First-principles data

We ran r²SCAN on a Zn atom (bonded to 4 O; 3.73 Å from the defect) at interstitial H (charge -1; as a hydroxyl; nearest metals Ga at 2.4 Å, Zn at 2.8 Å, In at 2.9 Å, Ga at 3.0 Å and Ga at 3.2 Å) in low-density amorphous structure of InGaZnO4 at 5.24 grams per cubic centimetre (remark: not checked against measurements; a learned potential made the glass; it may ionize in a larger cell; metals trap two of the electrons, and in HSE06 such forms are almost never as stable as charge +1; includes a lasting rearrangement of the glass; without the cell's charged background, about 0.2 eV higher per unit of positive charge; with the core hole its sign may differ) and found that its initial-state chemical shift of the Zn 1s binding energy from its mean in the defect-free film is -0.49 eV and its initial-state contribution to the Zn 1s binding energy shift, referenced to the same atom with no defect present is -0.04 eV.